WGeSi (space group I4mm, No. 107), neutral vacant W site, cell size N_atoms = 27 by vdW-DF2 → density of electronic states g(E) within roughly 0.4 eV on either side of the Fermi level 0.214 states/eV per atom
V6CoNi (space group Pm-3) by PBEsol → density of electronic states g(E) within roughly 0.4 eV on either side of the Fermi level 1.085 states/eV per atom
TaNbC (space group P3m1, No. 156), substitutional vanadium on the Nb site, with 11.1% vanadium by PBEsol → density of electronic states g(E) within roughly 0.4 eV on either side of the Fermi level 0.391 states/eV per atom
Ga2AlBN2As2 (space group Pm) by PBEsol → density of electronic states g(E) within roughly 0.4 eV on either side of the Fermi level 0.101 states/eV per atom, mixing energy relative to GaAlNAs and GaBNAs in the P3m1 structure 46.41 meV/atom
L10 AgPd (space group P4/mmm) by PW91 → density of electronic states g(E) within roughly 0.4 eV on either side of the Fermi level 0.565 states/eV per atom, highest phonon frequency at q = 0 for the cell used in the calculation 184.9 cm⁻¹
Hf2Ti2AlN3 (space group P63/mmc) by r2SCAN → density of electronic states g(E) within roughly 0.4 eV on either side of the Fermi level 0.265 states/eV per atom
TiVCo2Si2 (space group Pmn2_1, No. 31) by optB86b-vdW → density of electronic states g(E) within roughly 0.4 eV on either side of the Fermi level 0.818 states/eV per atom
CuAlSnO4 (space group Imma) by LDA → density of electronic states g(E) within roughly 0.4 eV on either side of the Fermi level 0.297 states/eV per atom, maximum site-projected spin moment 0.000 μ_B
WReO6 (space group Cmmm) by PBE → density of electronic states g(E) within roughly 0.4 eV on either side of the Fermi level 0.215 states/eV per atom
Nb6Fe7 (space group R-3m, No. 166) by PBEsol → density of electronic states g(E) within roughly 0.4 eV on either side of the Fermi level 1.194 states/eV per atom, spin polarisation of the electronic states near the Fermi level -6.80 %, maximum site-projected spin moment 1.239 μ_B
TaMo3N4 (space group C2/m) by r2SCAN → density of electronic states g(E) within roughly 0.4 eV on either side of the Fermi level 0.403 states/eV per atom
RuCo3Si4 (space group R3, No. 146), neutral Co-on-Ru antisite, cell size N_atoms = 32 by PBEsol (remark: doubtful) → density of electronic states g(E) within roughly 0.4 eV on either side of the Fermi level 0.487 states/eV per atom, spin polarisation of the electronic states near the Fermi level -14.90 %
NbSi2C3 (space group P3m1, No. 156) by revPBE → density of electronic states g(E) within roughly 0.4 eV on either side of the Fermi level 0.367 states/eV per atom
Fe7Co (space group Im-3m, No. 229), substitutional Ru on the Co site, 1 out of 4 by TPSS → density of electronic states g(E) within roughly 0.4 eV on either side of the Fermi level 0.806 states/eV per atom, spin polarisation of the electronic states near the Fermi level 23.76 %, total spin magnetic moment of the cell 70.38 μ_B, maximum site-projected spin moment 2.364 μ_B
TaWMo2Se8 (space group Pmm2), neutral Ta-on-Mo antisite (site 2 of 2), 24-atom cell by optB88-vdW (remark: doubtful) → density of electronic states g(E) within roughly 0.4 eV on either side of the Fermi level 0.404 states/eV per atom
B2 cobalt monosilicide by LDA → density of electronic states g(E) within roughly 0.4 eV on either side of the Fermi level 0.677 states/eV per atom, spin polarisation of the electronic states near the Fermi level -33.94 %, maximum site-projected spin moment 0.527 μ_B